Calculated properties

Q: What does LDA on r²SCAN+rVV10 geometries give for a slab model of the orthorhombic Pca21 HfO2 (010) surface (free-standing, 6 cation layers) (polar axis c, 2×1 cell, bare, doped with 2 N for O and 1 O vacancy per 53 Å² cell, dopants in the middle layers) (remark: not checked against measurements; the doped film is only metastable; includes a rearrangement of a face)?
A: The solution energy (taking up NH3 and giving off H2O) is 2.750 eV per N.